Simulation summary

With PBEsol ΔSCF on r²SCAN+rVV10 geometries, we obtain for a C atom (in a molecule with no bond to the surface; bonded to 3 H and O) of intact adsorbed MeOH on α-cristobalite SiO2(101) with 4.9 single silanols per nm² (coverage 0.61 per nm²) (remark: its lab check passed, but had no case like this) a binding energy Eb of the carbon 1s level with respect to the vacuum level of the surface without adsorbates (calibrated to one measured line) of 292.64 eV.
Calculations on a C atom (bonded to H, O and 2 C) of intact adsorbed AlMe2(OiPr) on RuAl(110) (clean surface) (coverage 1.00 per nm²) with r²SCAN ΔSCF on r²SCAN+rVV10 geometries (remark: its lab check passed, but had no case like this; at best metastable, as a reacted form is lower) yield a C 1s core-level binding energy relative to EF (calibrated against one experimental peak) of 286.64 eV.
With RPBE ΔSCF on r²SCAN+rVV10 geometries, we obtain for a C atom (bonded to 2 H, O and C; one of 4 alike) of intact adsorbed Si(OEt)4 on adsorbate-free Ru(0001) (coverage 0.99 per nm²) (remark: its lab check passed, but had no case like this; the hole is probably overscreened in this small cell) a C 1s core-level binding energy relative to EF (calibrated against one experimental peak) of 286.73 eV.
With PBEsol ΔSCF on r²SCAN+rVV10 geometries, we obtain for a C atom (in C4H13N2OTi; bonded to 3 H and N; one of 4 alike) of the adsorbed product of the step O-Ti(NMe2)3* + H2O → O-Ti(NMe2)2(OH)* + HNMe2 (earlier: Ti(NMe2)4 binds at O-H and loses NMe2 as HNMe2) on anatase TiO2(001) hydroxylated to 4.7 terminal OH groups/nm² (coverage 0.78 per nm²) (remark: its lab check passed, but had no case like this; the real surface's full reconstruction is left out; the product may have lower forms) a binding energy Eb of the carbon 1s level with respect to the vacuum level of the surface without adsorbates (calibrated to one measured line) of 290.79 eV.
With PBEsol ΔSCF on r²SCAN+rVV10 geometries, we obtain for a C atom (bonded to 3 H and Si; one of 3 alike) of intact adsorbed SiMe3Cl on hydroxylated monoclinic HfO2(-111), with 2.3 terminal OH and 2.3 bridging OH per nm² (coverage 0.76 per nm²) (remark: its lab check passed, but had no case like this; at best metastable, as a reacted form is lower) a binding energy Eb of the carbon 1s level with respect to the vacuum level of the surface without adsorbates (calibrated to one measured line) of 289.51 eV.
Calculations on a C atom (bonded to 3 F and C; one of 2 alike) of intact adsorbed hexafluoroacetylacetone (enol) on clean p(2×2)-reconstructed Si0.5Ge0.5(100) surface with asymmetric dimers (coverage 0.82 per nm²) with HSE06 ΔSCF on r²SCAN+rVV10 geometries (remark: its lab check passed, but had no case like this; one random arrangement of the alloy; less sure, as electrons probably drifted into a level that the hole pulls down) yield a binding energy Eb of the carbon 1s level with respect to the vacuum level of the surface without adsorbates (calibrated to one measured line) of 297.07 eV.
Calculations on a C atom (in C4H10AlO; bonded to H, O and 2 C) of reacted AlMe2(OiPr) (split into C4H10AlO (on W) and CH3 (on W)) on adsorbate-free W(110) (coverage 0.88 per nm²) with r²SCAN ΔSCF on r²SCAN+rVV10 geometries (remark: its lab check passed, but had no case like this; other products may be lower) yield a C 1s core-level binding energy relative to EF (calibrated against one experimental peak) of 286.60 eV.
With HSE06 ΔSCF on r²SCAN+rVV10 geometries, we obtain for a C atom (bonded to 3 H and F) of intact adsorbed CH3F on amorphous Al2O3 with 7.2 OH per nm² (coverage 0.90 per nm²) (remark: its lab check passed, but had no case like this; one small patch, and a learned potential made the glass; the surface is metastable, as it has a lower form; less sure, as electrons probably drifted into a level that the hole pulls down) a binding energy Eb of the carbon 1s level with respect to the vacuum level of the surface without adsorbates (calibrated to one measured line) of 293.36 eV.
With PBEsol ΔSCF on r²SCAN+rVV10 geometries, we obtain for a C atom (bonded to H and 2 C; one of 5 alike) of intact adsorbed aniline on (0001)-oriented wurtzite-phase ZnO, surface-hydroxylated to 5.6 bridging OH groups/nm² (coverage 0.92 per nm²) (remark: the slab has an unscreened polarization field; the slab's own field lowers the top's lines by roughly 0.2 eV against the substrate's; a bond of the surface opens) a binding energy Eb of the carbon 1s level with respect to the vacuum level of the surface without adsorbates (calibrated to one measured line) of 288.41 eV.
Calculations on a C atom (in CH3In; bonded to 3 H and In) of reacted InMe3 (split into CH3In (on Si) and 2 × CH3 (on Si)) on bare Si(100), with buckled dimers (p(2×2)) (coverage 0.85 per nm²) with HSE06 ΔSCF on r²SCAN+rVV10 geometries (remark: its lab check passed, but had no case like this; other products may be lower) yield a binding energy Eb of the carbon 1s level with respect to the vacuum level of the surface without adsorbates (calibrated to one measured line) of 288.63 eV.
With RPBE ΔSCF on r²SCAN+rVV10 geometries, we obtain for a C atom (in C4H4S; bonded to H and 2 C, and to Mo of the surface; C-C 1.43 Å, C-surface Mo 2.59 Å) of reacted thiophene (rearranged) on adsorbate-free Mo(110) (coverage 0.89 per nm²) (remark: its lab check passed, but had no case like this; other products may be lower) a C 1s core-level binding energy relative to EF (calibrated against one experimental peak) of 284.53 eV.
With RPBE ΔSCF on r²SCAN+rVV10 geometries, we obtain for a C atom (bonded to 2 H, N and C; one of 8 alike) of gaseous tetrakis(diethylamido)zirconium (Zr(NEt2)4) (isolated molecule) (remark: its lab check passed, but lacked some of these elements) a C 1s CEBE (vs. vacuum, calibrated to one measured line) of 290.60 eV and a C 1s core-level shift with respect to C bound to 4 H atoms in gaseous CH4 of -0.24 eV.
Calculations on a C atom (bonded to 3 H and N; one of 8 alike) of intact adsorbed Hf(NMe2)4 on a-InGaZnO4 (6.9 OH/nm²) (coverage 0.86 per nm²) with HSE06 ΔSCF on r²SCAN+rVV10 geometries (remark: its lab check passed, but had no case like this; one small patch, and a learned potential made the glass; the surface is metastable, as it has a lower form) yield a binding energy Eb of the carbon 1s level with respect to the vacuum level of the surface without adsorbates (calibrated to one measured line) of 290.47 eV.
With PBEsol ΔSCF on r²SCAN+rVV10 geometries, we obtain for a C atom (in CH3; bonded to 3 H, and to Si of the surface) of reacted AlMe3 (split into C2H6AlF (with F from the slab, with no bond to the surface) and CH3 (on Si)) on β-Si3N4(0001) with 6.0 F and 6.0 NH per nm² (coverage 0.67 per nm²) (remark: its lab check passed, but had no case like this; other products may be lower) a binding energy Eb of the carbon 1s level with respect to the vacuum level of the surface without adsorbates (calibrated to one measured line) of 289.79 eV.
Calculations on a C atom (in CH3Al; bonded to 3 H and Al) of reacted AlMe3 (split into CH3Al (on Co) and 2 × CH3 (on Co)) on adsorbate-free Co(0001) (coverage 1.19 per nm²) with r²SCAN ΔSCF on r²SCAN+rVV10 geometries (remark: its lab check passed, but had no case like this; other products may be lower; the hole is probably overscreened in this small cell) yield a C 1s core-level binding energy relative to EF (calibrated against one experimental peak) of 283.81 eV.
With PBEsol ΔSCF on r²SCAN+rVV10 geometries, we obtain for a C atom (bonded to 3 H and C) of intact adsorbed MeCHO on adsorbate-free Cu(111) (coverage 1.14 per nm²) (remark: the hole is probably overscreened in this small cell; a charge-transfer final state, so the main line may lie higher) a C 1s core-level binding energy relative to EF (calibrated against one experimental peak) of 285.93 eV.